Computed values

Task: estimate the harmonic transition-state theory on r2SCAN+rVV10//rev-vdW-DF2 result for the reaction Ru(CH2CHCHCH2)(PhEt)* + O* → Ru(CH2CHCHCH2)* + cyclo[C(CH2CH3)(O)CHCHCHCHCH]* on Ru(0001) (PhEt: ethylbenzene) (remark: the same calculation in rev-vdW-DF2 missed its lab check on barriers; the path may rise further; only an estimate, as no saddle converged).
Answer: log10 of the forward rate constant in s⁻¹ (200 °C, per site at unit coverages) -7.5, log10 of the forward rate constant in s⁻¹ (300 °C, per site at unit coverages) -3.9, log10 of the forward rate constant in s⁻¹ (400 °C, per site at unit coverages) -1.4 and log10 of the backward rate constant in s⁻¹ (300 °C, per site at unit coverages) -0.2

Q: What does harmonic transition-state theory on optB88-vdW//rev-vdW-DF2 give for the dissociation of adsorbed (CH3)2NNH2 into adsorbed CH3N(CH2)NH2 and H on Mo(110) (remark: the same calculation in rev-vdW-DF2 missed its lab check on barriers)?
A: The log10 of the forward rate constant in s⁻¹ (200 °C) is 7.9, the log10 of the forward rate constant in s⁻¹ (300 °C) is 8.7, the log10 of the forward rate constant in s⁻¹ (400 °C) is 9.3, the log10 of the backward rate constant in s⁻¹ (300 °C, per site at unit coverages) is 1.6 and the log10 of the reaction probability per collision from the gas (300 °C) is 0.0.